{"formula": "YSc2Ga3N6", "sg": "P-3m1", "xc": "r²SCAN+rVV10", "formation enthalpy [eV/atom]": -1.1}
{"formula": "Au2HgGeS2Se2", "sg": "C2", "xc": "hybrid DFT (HSE06)", "formation enthalpy [eV/atom]": -0.2}
{"formula": "CsCd4As3", "sg": "P4/mmm", "xc": "MS0", "formation enthalpy [eV/atom]": -0.3}
{"formula": "Ti4VIr3", "sg": "I4/mmm", "xc": "DFT (LDA)", "remark": "doubtful: it includes the strain energy of another functional's geometry", "formation enthalpy [eV/atom]": -0.8}